First-principles data

rhombohedral CsRb₂Na₃P₂ (R-3m) by PBEsol+D3 (remark: doubtful: it includes the strain energy of another functional's geometry) -> E_f -0.2 eV per atom
Al2PbBr6 (R3) by r2SCAN+D3(BJ) -> E_f -1.2 eV per atom
rhombohedral HgInPSe (R3m) by GGA-PBEsol -> E_f -0.2 eV per atom
Sr2CaSnTe4 (P2/m) by PET-MAD-S 1.6 (machine-learned potential) -> E_f -1.6 eV per atom
triclinic Ta₂NbRu₃Ni₃Cu₃ (P-1) by HSE -> E_f -0.2 eV per atom
trigonal Y₂CF₂ (P-3m1) by r²SCAN -> E_f -2.7 eV per atom
monoclinic Na₂MoO₂Se₂ (C2/c) by GGA-PBEsol -> E_f -1.3 eV per atom
rhombohedral CGeSi₃ (R3m) by vdW-DF3-opt1 (remark: doubtful: it includes the strain energy of another functional's geometry) -> E_f 0.3 eV per atom
HfSiC2 (P63mc) by GGA-PBEsol -> E_f 0.0 eV per atom
Mg6Au2Pd (P-3m1) by r²SCAN -> E_f -0.5 eV per atom
Nowotny–Juza LiMgAs by rSCAN -> E_f -0.9 eV per atom
Ge5SSeTe3 (R3m) by HSE -> E_f 0.0 eV per atom
NaAcPb2Se2S2 (Imm2) by MACE-MPA-0 (machine-learned potential) -> E_f -1.2 eV per atom
HfTiSnO6 (P312) by RPA@r2SCAN -> E_f -2.9 eV per atom
orthorhombic Zn₂Hg₂SSeTe₂ (Cmm2) by GGA-PBEsol -> E_f -0.3 eV per atom
Bi2In2SO5 (P1) by rev-vdW-DF2 (remark: doubtful: it includes the strain energy of another functional's geometry) -> E_f -1.3 eV per atom
SnO2 (P3221) by MACE-MPA-0 (machine-learned potential) -> E_f -1.5 eV per atom; vs observed: SnO2 (rutile, P42/mnm): formation enthalpy -138.8 kcal/mol
tetragonal Ba₂SrCa₇Mg₂ (I4mm) by MACE-MPA-0 (machine-learned potential) -> E_f 0.0 eV per atom
monoclinic In₃AlP₃As (Cm) by r²SCAN -> E_f -0.4 eV per atom
BaCu2GaS4 (I-42m) by TPSS (remark: doubtful: it includes the strain energy of another functional's geometry) -> E_f -0.8 eV per atom
cubic OsGe (P2₁3) by r²SCAN -> E_f 0.1 eV per atom
tetragonal Na₂CdSnTe₄ (I-4) by r2SCAN+SOC -> E_f -0.6 eV per atom
triclinic YSc₃S₈ (P1) by PET-OMat-S (machine-learned potential) -> E_f -1.6 eV per atom
KICl2 (P63/mmc) by MACE-MPA-0 (machine-learned potential) -> E_f -1.3 eV per atom
cubic YAgCuIn (F-43m) by GGA-PBEsol -> E_f -0.4 eV per atom
trigonal Rb₄SeSO₆ (P3m1) by r²SCAN -> E_f -1.7 eV per atom
tetragonal KPt₂P₂ (I4/mmm) by r²SCAN -> E_f -0.5 eV per atom
hexagonal NaAgS (P-6m2) by r²SCAN -> E_f -0.7 eV per atom
tetragonal SrCd₂Ga₂ (I4/mmm) by GGA-PBEsol -> E_f -0.4 eV per atom
tetragonal CaRu₂SiP (I4mm) by HSE (remark: doubtful: it includes the strain energy of another functional's geometry) -> E_f -1.0 eV per atom
monoclinic InGa₆P₄Sb₃ (Cm) by GGA-PBEsol -> E_f -0.2 eV per atom
rhombohedral In₂Ga₂S₃Se (R3m) by vdW-DF3-opt2 (remark: doubtful: it includes the strain energy of another functional's geometry) -> E_f -0.6 eV per atom